{"compound": "phenol adsorbed on TiN(111), with a full layer of NH in the places of the next N", "system": "intact molecule, surface coverage 1.08 nm^-2", "method": "r2SCAN+rVV10", "remark": "not checked against measurements; an idealized termination", "binding energy to the surface (negative if bound) [eV]": -0.60}